DFT results

Q: What does PET-OMat-S (machine-learned potential) give for Ce₂N₂Se (P3̄m1, trigonal) (under biaxial strain of -3% in the (0001) plane, other dimensions fixed) (remark: without LO-TO splitting)?
A: The highest Γ-point phonon frequency is 444 cm-1.

Q: What does PBEsol+D3(BJ) give for CaBi2O6 (P-31m) (remark: without LO-TO splitting)?
A: The highest Γ-point phonon frequency is 546 cm-1.

Task: estimate the PET-OMAD-S (machine-learned potential) result for InGa3P2Sb2 (R3m) (remark: without LO-TO splitting).
Answer: highest Γ-point phonon frequency 344 cm-1

Q: What does r2SCAN give for Ru3Sn2Si (Cmmm) (remark: without LO-TO splitting)?
A: The highest Γ-point phonon frequency is 338 cm-1.